a parallel bilayer of WSi2N4 midway between AbBcBbA BcCaCcB and AbBcBbA CaAbAaC stacking (at -4% biaxial strain, sites lettered from the bottom, anions in capitals) was studied in rev-vdW-DF2 (remark: not checked against measurements), where its energy referenced to the AbBcBbA BcCaCcB stacking configuration equals 8.43 meV per unit cell and its interlayer gap Δz between the interfacial atomic planes equals 3.058 Å.

Within r2SCAN with semicore states, a Ga atom (bonded to 4 O at 1.83 to 1.87 Å) (the lower in coupling of 2 such) in amorphous In-Ga-Zn oxide (In:Ga:Zn = 2:1:3) (defect-free, quenched sample 4) (remark: such values missed their lab check; a learned potential made the glass) is found to have a nuclear quadrupole coupling constant C_Q of ⁷¹Ga of 5.8 MHz.